Simulation summary

## Ga2AlP2Sb(010) (#8), slab thickness = 8.0 Å
HSE06 hybrid DFT results
mean distance to the nearest neighbour: 2.387 Å
distance between the film's outermost nuclei: 6.935 Å
shortest distance between two atoms: 2.318 Å

## Ga2SbS4(100) (#87), slab thickness = 3.6 Å
r2SCAN meta-GGA results
mean distance to the nearest neighbour: 2.344 Å
distance between the film's outermost nuclei: 2.254 Å
shortest distance between two atoms: 2.265 Å

## CoNiAl3(010) (#44), slab thickness = 3.6 Å
DFT (PBEsol) results
mean distance to the nearest neighbour: 2.366 Å
distance between the film's outermost nuclei: 2.196 Å
shortest distance between two atoms: 2.344 Å

## Ga2Sn2Bi(100) (#127), slab thickness = 8.5 Å
r2SCAN meta-GGA results
mean distance to the nearest neighbour: 2.897 Å
distance between the film's outermost nuclei: 7.231 Å
shortest distance between two atoms: 2.828 Å